monoclinic HfO₂ (P2₁/c), complex of the copper interstitial and a strontium substitutional on hafnium (Cuᵢ–Sr_Hf), charge 0, spin 1/2, about C1 symmetry, nucleus: Hf with 7 O at 2.04 to 2.24 Å and 1 Cu at 2.55 Å, 2.55 Å from the atom with the most spin; DFT-HSE06; N↑ − N↓ in the atom's Voronoi cell -0.006 electrons; d-orbital spin population in the atom's PAW sphere -0.005 electrons
4H-SiC, complex of a vanadium substitutional on silicon and a chlorine substitutional on carbon, 4H polytype, charge -1, spin 3/2, on the hexagonal site of C and the hexagonal site of Si, about Cs symmetry, nucleus: Si with 4 C at 1.84 to 1.91 Å, 2.78 Å from the atom with the most spin; DD-PBE0 on HSE06 geometries; N↑ − N↓ in the atom's Voronoi cell 0.069 electrons